When S-substituted SiGe (F-43m, Ge-site dopant fraction 6.25%, dopant concentration 1.5×10²¹ cm⁻³) (ordered alloy, periodically repeated neutral dopants, lattice constants fixed at the undoped r2SCAN values, no SOC) is calculated with HSE06 on r2SCAN geometries (remark: not checked against measurements; its carriers are neither clearly free nor bound), the theoretical mean energy of the impurity band in the gap (above the valence band edge) is 0.94 eV, the theoretical bottom of the impurity band in the gap (above the valence band edge) is 0.53 eV, the theoretical top of the impurity band in the gap (above the valence band edge) is 1.28 eV, the filling of the impurity band in the gap is 100 %, the share on S of the impurity band in the gap is 12 % and the share on S's neighbors of the impurity band in the gap is 32 %.

We ran DFT-r2SCAN on H_i at the mixed-type threading dislocation (b = a+c) in Al1 N1 (space group P6_3mc) (Burgers vector b = 1/3⟨11-23⟩, ξ ∥ [0001], glide plane (1-100), most stable core structure found, defect spacing of 10.0 Å along the dislocation line) and found that its distance from H to its nearest atom (at the core, charge +1) is 1.01 Å, its Löwdin charge of H (at the core, charge +1) is 0.28 e, its distance of its best site from the core's centre (charge +1) is 3.4 Å and its excess Voronoi volume of its best site in the clean core (charge +1) is -3.3 %.

When a substitutional silver impurity at the titanium site in rutile TiO2 (charge -3, atom: Ti with 6 O at 1.85 to 2.02 Å, 2.9 Å from the defect) is calculated with DFT-r2SCAN, the Bader charge of Ti (ground state) is 2.31 e and the change in the Bader charge of Ti (from the perfect crystal) is -0.03 e.

We ran r2SCAN+rVV10//rev-vdW-DF2 on the reaction Rh(acac)(cod)* + O* → Rh(acac)* + cyclo[CH(O)CH2CH2CHCHCH2CH2CH]* on Rh(211) (acac: acetylacetonate, cod: 1,5-cyclooctadiene) (remark: this method puts whole depositions too far uphill; the slab's lower magnetic state isn't used) and found that its reaction energy (each species adsorbed separately) is 0.19 eV.

When the aqueous cleavage of the Si-O bond of Si(OH)3-OCH3 (a cluster model of deposited SiO2) by H3PO4 (3 further explicit waters, etchant at 1 mol/L, associative path) is calculated with LC-ωPBE-D3(BJ)/SMD//B3LYP-D4 (remark: this method missed its lab check), the Gibbs energy barrier at 25 °C (largest rise from the reactants or any minimum reached first) is 63.3 kJ/mol and the log10 of the Eyring rate per bond in s⁻¹ (25 °C, 1 mol/L of etchant) is 1.7.

When a near-interface V_O–F complex for a-Al2O3 on SnO(001) (2.7 Å from interface 1 on the SnO side) is calculated with r2SCAN+rVV10 (remark: one site in one model; includes a wider rearrangement of the stack; not checked against measurements), the binding energy (positive if bound) relative to a free F atom (charge +1 before and after) is 4.91 eV.

When a nitrogen vacancy defect in c-BN (total magnetization (μB): 1 for q = +2, 0 for q = +1) is calculated with DFT-HSE06 (remark: such barriers missed their lab check, and real ones can be far lower), the classical capture barrier from the configuration-coordinate curves (hole capture at charge +1) is 0.05 eV and the Marcus capture barrier (hole capture at charge +1) is 0.04 eV.

We ran ωB97M-V/SMD//B3LYP-D4 on H3O⁺-mediated acid hydrolysis of Si(OH)3-H at the silicon–hydrogen bond in aqueous media (with 3 extra explicit water molecules and 1 M etchant, via an associative route) (remark: this method missed its lab check; in ωB97M-V/SMD it lies below a neighboring minimum, so is no barrier from that side; probably too high, as the hydronium must stay beside the bond) and found that its Gibbs energy of the first transition state relative to the separated reactants (Si-O forms and H transfer, 25 °C) is 61.4 kJ/mol.

We ran ωB97M-V/SMD//B3LYP-D4 on the aqueous cleavage of the Ge-Ge bond of GeH3-GeH3 (a cluster model of germanium) by water (helped by H3PO4) (3 further explicit waters, etchant at 1 mol/L, an alternative to the lowest path found, direct path with no adduct) (remark: this method missed its lab check; ωB97M-V's barriers for Ge and SiGe are far above those from measured etch rates) and found that its Gibbs energy barrier at 25 °C (largest rise from the reactants or any minimum reached first) is 183.7 kJ/mol.

We ran DFT-HSE06 on a substitutional carbon impurity at the oxygen site next to a substitutional yttrium impurity at the zirconium site in monoclinic ZrO2 (space group P2_1/c) (charge 0, spin 1/2, on the O site with 3 Zr at a mean 2.09 Å, about C1 symmetry, nucleus: Y with 6 O at 2.17 to 2.36 Å and 1 C at 2.87 Å, part of the defect, 2.87 Å from the atom with the most spin) (remark: the isotropic part lacks core polarization) and found that its isotropic ⁸⁹Y hyperfine coupling a is 1.59 MHz and its axial ⁸⁹Y hyperfine coupling b (A∥ = a + 2b) is -0.19 MHz.

We ran DFT-r2SCAN on an In atom (bonded to 6 O; 3.35 Å from the defect) at interstitial H (charge -1; as a hydroxyl; nearest metals Ga at 2.3 Å, Ga at 2.6 Å, In at 2.6 Å, Ga at 2.6 Å and In at 2.7 Å) in a-InGaO (In:Ga = 1:1) (remark: such values missed their lab check, which had only other elements; a learned potential made the glass; metals trap two of the electrons, and in HSE06 such forms are almost never as stable as charge +1; includes a lasting rearrangement of the glass) and found that its quadrupole coupling C_Q of ¹¹⁵In is -126 MHz and its field-gradient asymmetry η is 0.78.

When a Cl atom (bonded to 3 Ti of the surface) of reacted SiMe3Cl (split into C3H7Si (on Ti), 2 × H (on Ti) and Cl (on Ti)) on bare Ti(0001) slab (coverage 0.84 × 10¹⁴ cm⁻²) is calculated with r2SCAN ΔSCF on r2SCAN+rVV10 geometries (remark: its lab check passed, but had no case like this; other products may be lower), the core-level Cl 2p3/2 binding energy (from the Fermi level, calibrated to one measured line) is 199.60 eV.

We ran ωB97M-V/SMD//B3LYP-D4 on the intermediate (IM) on the aqueous-phase pathway for W–O bond breaking by NH3 in the WO2(OH)-OWO2OH cluster model of WO3 (3 further explicit waters, etchant at 1 mol/L, a path on which the metal first binds the new group; at this point: with the bond whole and a new group other than water on the metal) and found that its W-O Wiberg bond order (bond to the leaving group) is 0.76.

When Ge substituted at the W position in non-crystalline W39Si23N38 (sample mean, one value per site) is calculated with PBEsol on r2SCAN geometries (remark: not checked against measurements; a learned potential made the glass), the substitution energy (against bulk Ge and bulk W) is 0.68 eV.

We ran PBEsol on HSE06 geometries on a substitutional calcium impurity at the aluminum site next to copper at an interstitial site in alpha-Al2O3 (charge +1, spin 1/2, about C1 symmetry, nucleus: Ca with 6 O at 2.06 to 2.31 Å, part of the defect, 3.86 Å from the atom with the most spin) (remark: the isotropic part lacks core polarization) and found that its isotropic ⁴³Ca hyperfine coupling a is -0.95 MHz and its axial ⁴³Ca hyperfine coupling b (A∥ = a + 2b) is -0.57 MHz.

We ran RPBE//r2SCAN+rVV10 on the etch step (*Ge)(*GeH)2GeH → the surface without it + GeH2(g) (GeH2 leaving, with its neighbour's H) on hydrogen-terminated germanium (110) with one Ge-H bond per top-layer atom (in-plane cell area of 1.36 nm²) (remark: r2SCAN+rVV10 missed its lab check on barriers; for the first to leave a perfect terrace; the products lie above the transition state; the saddle covers only part of the step) and found that its activation barrier is 2.31 eV and its overall barrier (largest rise from any state to a later one, desorption included) is 3.23 eV.

When one additional La atom in a densified amorphous SiO2 network (total charge +1, E_F halfway between the band edges, sample mean over cells with the metal at each cell's lowest-energy site) is calculated with r2SCAN+rVV10 on r2SCAN geometries (remark: not checked against measurements; the glass is a bond-switching model), the solution energy (against bulk La) is -2.10 eV and the solution energy (against a free La atom) is -6.31 eV.

We ran r2SCAN molecular dynamics on the recoil ejection of Hf from the surface of m-HfO2(001) (bare, reconstructed) (recoil of an Hf lying 0.92 Å below the topmost atom (5 Hf-O bonds to the surface) at 50° to the outward normal, random open azimuth, 1.06 nm² supercell at 0 K) (remark: not checked against measurements; may be off, as the trajectory didn't conserve energy well) and found that its outward kinetic energy left to the HfO2 once it has escaped (estimated after a recoil of 41.04 eV) is 0.13 eV.

We ran r2SCAN on r2SCAN+rVV10 geometries on the reaction Hf-O + NH3 → Hf-NH2 + H-O of one molecule with one Hf-O bond in Hf2Si2O5N2 (amorphous) (at one 1.89 Å bond picked as typical, with the attacked Hf bonded to 3 O and 2 N, and the leaving O to 1 Si and 1 Hf at an angle of 157° to the bond) (remark: not checked against measurements; a learned potential made the glass; the search is unsure in glasses with a metal) and found that its energy of the molecule beside the bond before it reacts (relative to the free gas and the empty glass) is -0.35 eV.

We ran rev-vdW-DF2 on an ordered monolayer of the carboxylic acid C12H24O2 (R-COOH → RCOO* + ½ H2, R = undecyl) on adsorbate-free Ir(111) surface (molecular coverage 5.24 nm⁻², 1 per periodic cell) (remark: not checked against measurements; a thicker slab probably binds a little more strongly) and found that its reaction energy per molecule (from the uncoated surface and the gas, negative if favourable) is -1.57 eV and its reaction energy per area (from the uncoated surface and the gas, negative if favourable) is -8.2 eV/nm².

We ran PBEsol on rescaled r2SCAN geometries on nitrogen at an interstitial site in Si2 W1 (space group I4/mmm) (N incorporated from NH3 with loss of H2, at its preferred site coordinated to 2 Si and 2 W) (remark: not checked against measurements) and found that its solution energy (without zero-point energy) is 3.94 eV and its solution energy (with zero-point energy from r2SCAN) is 3.55 eV.

We ran rev-vdW-DF2 on an ordered monolayer of the thiol C12H26S (R-SH → RS* + ½ H2, R = dodecyl) on bare CoSi2(111), ending in a Si-Co-Si trilayer (4.1 molecules per nm², 2 per cell) and found that its number of gauche bonds in the tails is 0 per cell, its mean number of bonds to the surface is 2 per molecule, its mean bond length from the molecule's S to the surface's Si is 2.21 Å and its mean bond length from the molecule's S to the surface's Co is 2.34 Å.

We ran r2SCAN with semicore states on a Ga atom (bonded to 4 O at 1.83 to 1.88 Å) (the 5th highest in coupling of 5 such) in amorphous oxide with a metal composition of In:Ga:Zn = 2:3:1 (non-defective cell, melt-quench realization 3) (remark: such values missed their lab check; a learned potential made the glass) and found that its quadrupole coupling C_Q of ⁷¹Ga is -12.3 MHz.

When an ordered monolayer of the phosphonic acid C11H26NO3P (R-PO(OH)2 → RPO3H* + ½ H2, R = 11-aminoundecyl) on adsorbate-free Mo(110) surface (molecular coverage 3.58 nm⁻², 1 per periodic cell) is calculated with rev-vdW-DF2 (remark: this kind of calculation missed its lab check), the monolayer thickness (from the uncoated surface's top atom to the molecules', not counting H) is 12.2 Å.

We ran r2SCAN+rVV10//rev-vdW-DF2 on the elementary step AlClI* → AlCl* + I* on the Al/Cu-terminated θ-CuAl2(101) surface (remark: this method puts whole depositions too far uphill) and found that its reaction energy (each species adsorbed separately) is -0.30 eV.

When gaseous SiF3O (name: trifluorosiloxy radical) is calculated with binary-encounter-Bethe (BEB) theory on G0W0 levels//ωB97X-D3(BJ) (remark: not checked against measurements), the total electron-impact ionization cross section at 200 eV is 6.23 Å², the total electron-impact ionization cross section at 500 eV is 4.12 Å² and the total electron-impact ionization cross section at 1000 eV is 2.63 Å².

We ran DFT-r2SCAN on 4H-SiC (P63mc) with O on 2.78% of the C sites (1.3×10²¹ cm⁻³) (periodic array of neutral dopants, site beside 4 Si (quasi-cubic), at the undoped r2SCAN lattice, site symmetry m, no spin-orbit coupling) (remark: not checked against measurements; another form is close in energy, and other methods may prefer it) and found that its shift of the valence band edge on doping (aligned at the host's cores) is -0.077 eV, its spectral weight kept by the valence band edge is 91 %, its share of the valence band edge on O is 1.1 %, its shift of the conduction band edge on doping (aligned at the host's cores) is -0.012 eV, its spectral weight kept by the conduction band edge is 92 % and its share of the conduction band edge on O is 1.1 %.

We ran r2SCAN+rVV10 on 4H-SiC(000-1) terminated by one H per top-layer C atom, after adsorption of 4.1 HF nm⁻² (cell area 0.98 nm²) (remark: a rebuilt layer, which a real surface needn't reach; from a provisional projection; on the hexagonally stacked one of this polytype's two terraces) and found that its mean ICOHP of the intact back bonds to Si before the modification (surface C bonded to 1 H of the added atoms) is -7.23 eV and its mean ICOHP of the intact back bonds to Si after the modification (surface C bonded to 1 H of the added atoms) is -7.39 eV.

We ran r2SCAN+rVV10 on a substitutional sodium impurity at the bismuth site in α-Bi2Te3 and found that its distance from the Na atom to its nearest neighbour, Te (charge -2) is 3.11 Å and its displacement of the Na atom from the lattice site (charge -2) is 0.03 Å.

We ran DD-r2SCAN on a substitutional indium dopant next to nickel at an interstitial site in diamond cubic Si (space group Fd-3m) (total magnetization (μB): 0 for q = +1, 1 for q = 0) and found that its mass-weighted displacement ΔQ between the charge states (+1/0) is 1.07 amu^½ Å and its largest displacement of an atom between the charge states (+1/0) is 0.06 Å.

When the reaction SiClI* → SiI* + Cl* on Sc/Si-terminated ScSi(010) (axes c < a < b) is calculated with rev-vdW-DF2 (remark: the saddle is mainly another motion than the bond's breaking), the Cl-Si distance in the transition state (breaking bond) is 2.20 Å, the magnitude of the transition state's imaginary frequency (rigid slab) is 34 cm-1, the net Bader charge on the adsorbate in the transition state is -1.19 e and the zero-point correction to the forward barrier is 0.00 eV.

We ran DFT-HSE06 on a sulfur antisite on the zinc site in zinc-blende ZnS (space group F-43m) (ground-state structure at each charge state q) (remark: not checked against measurements) and found that its lowest principal value of the elastic dipole (positive if it expands the crystal) (charge 0) is -0.8 eV, its middle principal value of the elastic dipole (positive if it expands the crystal) (charge 0) is 7.3 eV and its highest principal value of the elastic dipole (positive if it expands the crystal) (charge 0) is 8.1 eV.